hexagonal Nb4InC3 [P6_3/mmc], uniaxial ε_[0001] = +1.6%, ε⊥ = 0 by PBEsol => density of states within about 0.4 eV of the Fermi energy 0.273 states/eV per atom, ΔE vs. the undeformed cell 3.724 meV per atom, uniaxial stress σ (positive in tension) 5.605 GPa
Ti3C2Sn MAX phase by PBE => density of states within about 0.4 eV of the Fermi energy 0.345 states/eV per atom
hexagonal HfZrN2 [P-6m2], uniaxial ε_[0001] = -3%, ε⊥ = 0 by PBEsol => density of states within about 0.4 eV of the Fermi energy 0.225 states/eV per atom, ΔE vs. the undeformed cell 19.52 meV per atom, uniaxial stress σ (positive in tension) -18.37 GPa
Mo7CrN8 [P3m1] by PBE => density of states within about 0.4 eV of the Fermi energy 0.438 states/eV per atom
TiV2NbO8 [Pm] by LDA => density of states within about 0.4 eV of the Fermi energy 0.352 states/eV per atom, electron spin polarization in an energy window around EF 40.60 %, largest atomic spin magnetic moment 1.202 Bohr magnetons
Si2CGe [P3m1], +0.75% uniaxial strain along [1-100] by GFN1-xTB (tight binding) => density of states within about 0.4 eV of the Fermi energy 0.187 states/eV per atom
Ti3Cu2Al [Pmmn], +2.4% uniaxial strain along [010] by LDA => density of states within about 0.4 eV of the Fermi energy 0.622 states/eV per atom, ΔE vs. the undeformed cell 1.813 meV per atom, uniaxial stress σ (positive in tension) 2.076 GPa
tetragonal Cr3P [I-4] by PBE (remark: doubtful: the average over energy may be far from the value at the Fermi level itself, and can even change the other way) => density of states within about 0.4 eV of the Fermi energy 1.004 states/eV per atom